Calculated properties

Q: What does HSE06 give for substitutional C on the Si site next to a vacancy on the Si sublattice in alpha-quartz SiO2 in No. 154 (charge -3, spin 1/2, about C1 symmetry, nucleus: O with 1 Si at 1.58 Å, 2.26 Å from the atom with the most spin) (remark: HSE06, which gave the structure, may spread the hole too far)?
A: The net p spin on the atom (in its PAW sphere) is 0.290 electrons.

Task: estimate the HSE06 result for substitutional N on the O site next to a vacancy on the O sublattice in corundum (Al2O3) (charge 0, spin 1/2, about C1 symmetry, nucleus: N with 4 Al at 1.83 to 1.88 Å, part of the defect, 4.12 Å from the atom with the most spin).
Answer: net p spin on the atom (in its PAW sphere) 0.040 electrons

Task: estimate the HSE06 result for Ga on Ti's site in rutile TiO2 in P42/mnm (charge +1, spin 1, about Cs symmetry, nucleus: O with 3 Ti at 1.92 to 2.09 Å, 2.71 Å from the atom with the most spin, mean of 2 alike).
Answer: net p spin on the atom (in its PAW sphere) 0.056 electrons

Q: What does HSE06 give for substitutional Cu on the Hf site in ordered Hf0.5Zr0.5O2 in No. 7 (polar orthorhombic phase, Hf and Zr in alternate (001) planes, charge +1, spin 2, about C1 symmetry, nucleus: O with 1 Cu at 1.95 Å, 1 Hf at 2.13 Å and 2 Zr at 2.15 to 2.28 Å, 1.95 Å from the atom with the most spin) (remark: this charge is never the stable one; a lower, rearranged state exists)?
A: The net p spin on the atom (in its PAW sphere) is 0.186 electrons.

Q: What does HSE06 give for the O interstitial in beta-Si3N4 in No. 176 (charge +1, spin 1/2, about C1 symmetry, nucleus: N with 3 Si at 1.71 to 1.75 Å, 2.7 Å from the atom with the most spin)?
A: The net p spin on the atom (in its PAW sphere) is 0.026 electrons.

Task: estimate the HSE06 result for substitutional Cr on the Hf site in monoclinic HfO2 in No. 14 (charge +2, spin 1, about C1 symmetry, nucleus: O with 3 Hf at 2.17 to 2.41 Å and 1 Cr at 2.18 Å, 2.18 Å from the atom with the most spin) (remark: a lower, rearranged state exists).
Answer: net p spin on the atom (in its PAW sphere) 0.035 electrons

Q: What does HSE06 give for Zn on Ga's site in β-Ga2O3 in C2/m (charge +1, spin 1, on the Ga site with 4 O at a mean 1.84 Å, about Cs symmetry, nucleus: O with 3 Ga at 1.87 to 2.03 Å, 2.37 Å from the atom with the most spin, mean of 2 alike)?
A: The net p spin on the atom (in its PAW sphere) is 0.206 electrons.

Task: estimate the HSE06 result for the F interstitial next to the F interstitial in wurtzite GaN (charge -1, spin 1/2, about Cs symmetry, nucleus: N with 4 Ga at 1.92 to 1.97 Å, 2.76 Å from the atom with the most spin).
Answer: net p spin on the atom (in its PAW sphere) 0.012 electrons

Q: What does HSE06 give for substitutional Tc on the Ga site in ZnGaInO4 in No. 10 (Ga and Zn ordered in rows, charge +2, spin 1, about Cs symmetry, nucleus: O with 1 Tc at 1.78 Å and 2 Zn at 2.09 Å, 1.78 Å from the atom with the most spin)?
A: The net p spin on the atom (in its PAW sphere) is 0.070 electrons.

Task: estimate the HSE06 result for the H interstitial next to an O interstitial in bixbyite In2O3 in No. 206 (charge 0, spin 1/2, about C1 symmetry, nucleus: O with 2 In at 2.13 to 2.18 Å and 1 O at 2.42 Å, part of the defect and with the most spin) (remark: this charge is never the stable one).
Answer: net p spin on the atom (in its PAW sphere) 0.647 electrons